{"formula": "(10-11)-oriented SrLa2 surface", "sg": "P-3m1, No. 164", "case": "9.3 Å slab", "xc": "r²SCAN", "⟨dNN⟩ [Å]": 3.660, "slab thickness d between the centres of the outermost atoms [Å]": 7.409, "smallest interatomic separation [Å]": 3.490}
{"formula": "(11-20)-oriented InAl3P2Sb2 surface", "sg": "R3m, No. 160", "case": "6.3 Å slab", "xc": "HSE06", "⟨dNN⟩ [Å]": 2.477, "slab thickness d between the centres of the outermost atoms [Å]": 4.979, "smallest interatomic separation [Å]": 2.311}
{"formula": "(001)-oriented Cu2HfS2Se surface", "sg": "C2/m, No. 12", "case": "6.6 Å slab", "xc": "HSE06", "⟨dNN⟩ [Å]": 2.352, "slab thickness d between the centres of the outermost atoms [Å]": 5.426, "smallest interatomic separation [Å]": 2.287}
{"formula": "(010)-oriented cotunnite-type MnF2 surface", "sg": "Pnma, No. 62", "case": "10.5 Å slab", "xc": "HSE06", "remark": "not the ground state", "⟨dNN⟩ [Å]": 2.071, "slab thickness d between the centres of the outermost atoms [Å]": 10.23, "smallest interatomic separation [Å]": 2.015}
{"formula": "matlockite-type BaFI", "sg": "P4/nmm", "case": "(100) surface, 6.9 Å film", "xc": "PBEsol", "⟨dNN⟩ [Å]": 2.883, "slab thickness d between the centres of the outermost atoms [Å]": 4.934, "smallest interatomic separation [Å]": 2.529}
{"formula": "(11-20)-oriented KRhSe2 surface", "sg": "R-3m, No. 166", "case": "7.7 Å slab", "xc": "r²SCAN", "⟨dNN⟩ [Å]": 2.629, "slab thickness d between the centres of the outermost atoms [Å]": 6.770, "smallest interatomic separation [Å]": 2.373}
{"formula": "(11-20)-oriented Y3ScC2Se2 surface", "sg": "P3m1, No. 156", "case": "9.1 Å slab", "xc": "HSE06", "⟨dNN⟩ [Å]": 2.419, "slab thickness d between the centres of the outermost atoms [Å]": 8.473, "smallest interatomic separation [Å]": 2.127}
{"formula": "(10-10)-oriented Ti2InN MAX phase surface", "case": "7.9 Å slab", "xc": "r²SCAN", "⟨dNN⟩ [Å]": 2.268, "slab thickness d between the centres of the outermost atoms [Å]": 7.652, "smallest interatomic separation [Å]": 2.003}
{"formula": "(100)-oriented Cs2CuBrCl6 surface", "sg": "I4/mmm, No. 139", "case": "3.7 Å slab", "xc": "r²SCAN", "⟨dNN⟩ [Å]": 2.527, "slab thickness d between the centres of the outermost atoms [Å]": 3.072, "smallest interatomic separation [Å]": 2.186}
{"formula": "MgRuO4", "case": "slab model of the (001) surface, ~8 Å thick ({101} of the parent tetragonal lattice), outermost O replaced by Se", "xc": "PBEsol", "⟨dNN⟩ [Å]": 1.921, "z_max − z_min of the atomic positions [Å]": 8.266, "distance from a substituted site to the nearest host atom in the film [Å]": 2.329}
{"formula": "(10-10)-oriented YScSe2 surface", "sg": "P-3m1, No. 164", "case": "9.9 Å slab", "xc": "r²SCAN", "⟨dNN⟩ [Å]": 2.750, "slab thickness d between the centres of the outermost atoms [Å]": 8.903, "smallest interatomic separation [Å]": 2.681}
{"formula": "LiZrSe2", "sg": "P-3m1", "case": "(10-10) surface, 9.6 Å film", "xc": "r²SCAN", "⟨dNN⟩ [Å]": 2.654, "slab thickness d between the centres of the outermost atoms [Å]": 8.621, "smallest interatomic separation [Å]": 2.558}
{"formula": "Pb4SnSe5", "sg": "C2/m", "case": "(110) surface, 8.1 Å film", "xc": "HSE06", "⟨dNN⟩ [Å]": 2.790, "slab thickness d between the centres of the outermost atoms [Å]": 7.186, "smallest interatomic separation [Å]": 2.666}
{"formula": "(0001)-oriented VRh3 surface", "sg": "P63/mmc, No. 194", "case": "12.8 Å slab", "xc": "r²SCAN", "⟨dNN⟩ [Å]": 2.558, "slab thickness d between the centres of the outermost atoms [Å]": 10.65, "smallest interatomic separation [Å]": 2.495}
{"formula": "(001)-oriented SrN surface", "sg": "C2/m, No. 12", "case": "6.6 Å slab", "xc": "r²SCAN", "⟨dNN⟩ [Å]": 2.154, "slab thickness d between the centres of the outermost atoms [Å]": 4.997, "smallest interatomic separation [Å]": 1.216}
{"formula": "(100)-oriented Ta2Co2Al surface", "sg": "P4/mbm, No. 127", "case": "6.8 Å slab", "xc": "r²SCAN", "⟨dNN⟩ [Å]": 2.481, "slab thickness d between the centres of the outermost atoms [Å]": 5.362, "smallest interatomic separation [Å]": 2.399}